First-principles data

Within DFT-HSE06, the (010) surface of TlCuTiTe3 (P21/m) (3.9 Å film) (remark: doubtful: it includes the strain energy of another functional's geometry) is found to have a surface energy σ of 0.17 J/m^2. Ga$_{2}$ZnRuSc$_{4}$ (R$\bar{3}$m) was studied in r2SCAN+SOC, where its average DOS within approximately ±0.2 eV of the Fermi level equals 0.441 states/eV per atom. A germanium atom occupying a bismuth lattice site (next to 6 Hf) in ordered Hf$_{1.5}$Ti$_{0.5}$BiP (P3m1) (substituted fraction x = 1/8) was studied in r2SCAN+SOC, where its average DOS within approximately ±0.4 eV of the Fermi level equals 0.409 states/eV per atom. The (110) surface of CaLa (P4/nmm) (10.5 Å film) was studied in DFT-PBEsol, where its E$_{vac}$ − E$_{F}$ equals 2.84 eV. Within DFT (LDA), AlInBP$_{3}$(11$\bar{2}$0) surface (P3m1) (film thickness 3.7 Å) (remark: doubtful: it includes the strain energy of another functional's geometry) is found to have a surface energy σ of 0.51 J/m^2. Within MACE-MPA-0 (machine-learned potential), Nb$_{3}$TiC$_{3}$ (R3m) is found to have an enthalpy of formation of -0.59 eV atom⁻¹. Pd substituting for Co (next to 8 Co) in Co3Ga (Fm-3m) (1 in 24) was studied in GAM (remark: doubtful: it includes the strain energy of another functional's geometry), where its substitution energy E$_{sub}$ equals 0.36 eV. Within BEEF-vdW, the (10-11) surface of RaAs2O6 (P-31m) (7.0 Å film) is found to have a theoretical band gap E$_{g}$ of 3.26 eV. ZnBeMgTe$_{3}$ (P3m1) was studied in DFT-HSE06, where its theoretical largest gap near E$_{F}$ equals 2.799 eV and its theoretical energy separation between the highest filled and lowest empty states equals 2.799 eV. Hf5C4N (I4/m) was studied in HSE03, where its average DOS within approximately ±0.2 eV of the Fermi level equals 0.123 states/eV per atom. A cesium atom occupying a potassium lattice site in AlKFr$_{2}$Cl$_{6}$ (Fm$\bar{3}$m) (substituted fraction x = 1/4) was studied in mBEEF (remark: doubtful: it includes the strain energy of another functional's geometry), where its substitution energy E$_{sub}$ equals 0.34 eV. Within r2SCAN+D3(BJ)-ATM, Se substituting for Nb in Sr2AlNbO6 (Fm-3m) (1 in 4) (remark: doubtful: it includes the strain energy of another functional's geometry) is found to have a substitution energy E$_{sub}$ of 9.81 eV.